{"formula": "low-density a-InGaZnO4 (ρ = 5.53 g/cm³)", "case": "O atom (neighbours Ga at 1.85 Å (which has 4 O), Zn at 1.89 Å (4 O), In at 2.10 Å (5 O)), non-defective cell, melt-quench realization 3, spectrum broadened by 1 eV, photon energies calibrated using the experimental ZnO peak", "xc": "LAK with a full core hole on r2SCAN geometries", "remark": "such values missed their lab check; a learned potential made the glass", "photon energy at which the O K-edge absorption cross section first reaches 0.25 Mb [eV]": 532.01, "centroid energy of the O K-edge absorption spectrum between 528 and 548 eV [eV]": 538.53, "energy of the absorption maximum in the single-peaked O K-edge spectrum [eV]": 534.3}